Calculated properties

With PBEsol on HSE06 geometries, we obtain for substitutional cobalt on the silicon site (Co_Si) in zinc-blende Si0.5Ge0.5 (an ordered alloy, charge -1, spin 1, about Cs symmetry, nucleus: Si with 4 Ge at 2.39 to 2.41 Å, 3.92 Å from the atom with the most spin, mean of 2 alike) a site spin magnetisation (Voronoi-cell integration) of 0.025 electrons.

With r2SCAN on HSE06 geometries, we obtain for Be on Si's site in 3C-SiC (F-43m) (3C polytype, charge -1, spin 1/2, about C3v symmetry, nucleus: C with 1 Be at 1.82 Å and 3 Si at 1.85 to 1.86 Å, 3.22 Å from the atom with the most spin, mean of 3 alike) a site spin magnetisation (Voronoi-cell integration) of 0.038 electrons.

Calculations on a carbon–gallium defect pair (C_O–Ga_Hf) in ordered Hf0.5Zr0.5O2 (Pc) (polar orthorhombic phase, Hf and Zr in alternate (001) planes, charge 0, spin 1/2, on the O site with 2 Hf and 1 Zr at a mean 2.11 Å, about C1 symmetry, nucleus: O with 1 Ga at 1.95 Å and 2 Zr at 2.02 to 2.10 Å, 2.96 Å from the atom with the most spin) with r2SCAN on HSE06 geometries (remark: this charge is never the stable one) yield a site spin magnetisation (Voronoi-cell integration) of 0.018 electrons.

Calculations on an iron–zinc defect pair (Fe_Ga–Zn_Ga) in gallium(III) nitride (charge 0, spin 2, about C1 symmetry, nucleus: Fe with 4 N at 1.87 to 1.95 Å, part of the defect and with the most spin) with r2SCAN on HSE06 geometries yield a site spin magnetisation (Voronoi-cell integration) of 3.576 electrons.

With r2SCAN on HSE06 geometries, we obtain for substitutional molybdenum on the titanium site (Mo_Ti) in rutile (titania) (charge 0, spin 1, about C2h symmetry, nucleus: Ti with 6 O at 1.89 to 2.00 Å, 2.97 Å from the atom with the most spin, mean of 2 alike) a site spin magnetisation (Voronoi-cell integration) of 0.039 electrons.

Calculations on B on Si's site next to P on Si's site in Si2N2O (Cmc21) (charge +1, spin 1/2, about C1 symmetry, nucleus: P with 1 O at 1.56 Å and 3 N at 1.63 to 1.66 Å, part of the defect, 4.17 Å from the atom with the most spin) with hybrid DFT (HSE06) (remark: not fully relaxed) yield a site spin magnetisation (Voronoi-cell integration) of 0.001 electrons and a p-projected spin magnetization within the atom's PAW sphere of 0.001 electrons.

With r2SCAN on HSE06 geometries, we obtain for a chlorine–silicon defect pair (Cl_O–Si_Zr) in monoclinic zirconium oxide (charge 0, spin 1/2, on the O site with 3 Zr at a mean 2.09 Å, about C1 symmetry, nucleus: Zr with 7 O at 2.07 to 2.27 Å, 3.18 Å from the atom with the most spin) (remark: this charge is never the stable one) a site spin magnetisation (Voronoi-cell integration) of 0.173 electrons.

Calculations on Zr on Hf's site next to interstitial O in monoclinic HfO2 (P21/c) (charge +1, spin 1/2, about C1 symmetry, nucleus: Hf with 8 O at 2.06 to 2.58 Å, 2.58 Å from the atom with the most spin) with DD-PBE0 on HSE06 geometries (remark: this charge is never the stable one) yield a site spin magnetisation (Voronoi-cell integration) of -0.004 electrons.

With hybrid DFT (HSE06), we obtain for a silicon–hydrogen defect pair (Si_Ga–H_i) in gallium(III) phosphide (charge +1, spin 1/2, about C3v symmetry, nucleus: Si with 1 H at 1.63 Å and 3 P at 2.24 Å, part of the defect, 3.25 Å from the atom with the most spin) (remark: this charge is never the stable one) a site spin magnetisation (Voronoi-cell integration) of 0.216 electrons, a spin-up minus spin-down s occupation in the atom's PAW sphere of 0.034 electrons, a p-projected spin magnetization within the atom's PAW sphere of 0.128 electrons and a d-orbital spin population in the atom's PAW sphere of 0.001 electrons.

With hybrid DFT (HSE06), we obtain for Cl on Si's site in diamond cubic Si (Fd-3m) (charge 0, spin 1/2, about C1 symmetry, nucleus: Si with 4 Si at 2.35 to 2.36 Å, 3.65 Å from the atom with the most spin) (remark: may be spin-contaminated) a site spin magnetisation (Voronoi-cell integration) of 0.028 electrons, a spin-up minus spin-down s occupation in the atom's PAW sphere of 0.004 electrons, a p-projected spin magnetization within the atom's PAW sphere of 0.006 electrons and a d-orbital spin population in the atom's PAW sphere of 0.002 electrons.

Calculations on Bi on Sn's site in rutile SnO2 (P42/mnm) (charge 0, spin 1/2, about D2h symmetry, nucleus: Sn with 6 O at 2.06 to 2.07 Å, 4.75 Å from the atom with the most spin, mean of 4 alike) with DD-PBE0 on HSE06 geometries yield a site spin magnetisation (Voronoi-cell integration) of 0.001 electrons.

Calculations on a hafnium–silicon defect pair (Hf_Si–Si_N) in β-trisilicon tetranitride (P6_3/m) (charge 0, spin 1/2, on the N site with 3 Si at a mean 1.74 Å, about C1 symmetry, nucleus: Si with 3 N at 1.74 to 1.76 Å and 1 Si at 2.35 Å, 2.35 Å from the atom with the most spin) with DD-PBE0 on HSE06 geometries yield a site spin magnetisation (Voronoi-cell integration) of 0.014 electrons.

Calculations on a nitrogen–vacancy defect pair (N_O–V_La) in hexagonal lanthanum(III) oxide (charge -3, spin 1/2, on the O site with 6 La at a mean 2.73 Å, about C1 symmetry, nucleus: La with 6 O at 2.38 to 2.75 Å and 1 N at 2.74 Å, 2.74 Å from the atom with the most spin, mean of 2 alike) with DD-PBE0 on HSE06 geometries yield a site spin magnetisation (Voronoi-cell integration) of -0.002 electrons.

With DD-PBE0 on HSE06 geometries, we obtain for a carbon–nitrogen defect pair (C_Ge–N_Ge) in germanium (at the measured lattice, charge 0, spin 1/2, about C3v symmetry, nucleus: Ge with 4 Ge at 2.44 to 2.50 Å, 3.88 Å from the atom with the most spin, mean of 6 alike) a site spin magnetisation (Voronoi-cell integration) of 0.009 electrons.

With r2SCAN on HSE06 geometries, we obtain for a phosphorus antisite on the indium site (P_In) in indium(III) phosphide (charge +1, spin 1/2, about C3v symmetry, nucleus: In with 4 P at 2.56 Å, 6.46 Å from the atom with the most spin, mean of 3 alike) (remark: its structure isn't quite that of the measured centre) a site spin magnetisation (Voronoi-cell integration) of 0.006 electrons.

With hybrid DFT (HSE06), we obtain for substitutional zinc on the yttrium site (Zn_Y) in cubic yttrium(III) oxide (charge -2, spin 1/2, on the Y site with 6 O at a mean 2.28 Å, about C1 symmetry, nucleus: Y with 6 O at 2.25 to 2.36 Å, 3.15 Å from the atom with the most spin) (remark: this charge is never the stable one) a site spin magnetisation (Voronoi-cell integration) of 0.075 electrons, a spin-up minus spin-down s occupation in the atom's PAW sphere of 0.004 electrons, a p-projected spin magnetization within the atom's PAW sphere of 0.015 electrons, a d-orbital spin population in the atom's PAW sphere of 0.039 electrons and a N_f↑ − N_f↓ in the atom's PAW sphere of 0.004 electrons.